Computed values

Compound, Space group, Functional, Cohesive energy per atom [eV atom⁻¹]
ordered Al0.5Ga0.5F3, No. 148, AFQMC, 4.829